Simulation summary

LaY (space group R3m) / r²SCAN / net magnetic moment μ 0.07 Bohr magnetons per atom
KCo(SeO₄)₂ (space group C2/m) / r2SCAN+U / net magnetic moment μ 0.00 Bohr magnetons per atom
C15 Laves phase GdRu2 (space group Fd-3m) / r²SCAN / net magnetic moment μ 1.84 Bohr magnetons per atom; vs expt.: GdRu2 (phase not stated): saturation moment per atom 2.12 μB
La₂FeGeO₆ (space group P1̄) / r2SCAN+U / net magnetic moment μ 0.00 Bohr magnetons per atom
MnGaBr₂F (space group P4/mmm) / r2SCAN+U / net magnetic moment μ 0.00 Bohr magnetons per atom
La₂MnIr₂ (space group Immm) / r²SCAN / net magnetic moment μ 0.00 Bohr magnetons per atom
Ti₂RhAl (space group I4/mmm) / r²SCAN / net magnetic moment μ 0.00 Bohr magnetons per atom
Pb₄EuSb₃O₁₃ (space group Cm) / r²SCAN / net magnetic moment μ 0.29 Bohr magnetons per atom
Li2MnScSe4 (space group P2/m) / r²SCAN / net magnetic moment μ 0.50 Bohr magnetons per atom
Co₂CuGa₃ (space group P4/mmm) / r²SCAN / net magnetic moment μ 0.00 Bohr magnetons per atom
Ba2ThMoO6 (space group I4/m) / r2SCAN+U / net magnetic moment μ 0.00 Bohr magnetons per atom
PuCl₆ (space group R3̄) / r2SCAN+rVV10 / net magnetic moment μ 0.29 Bohr magnetons per atom